Calculated properties

[r2SCAN meta-GGA] TlGa2F9 (No. 150): me* = 0.67 m₀
[r2SCAN+rVV10] C9H9N3O4 (P-1): me* = 7.20 m₀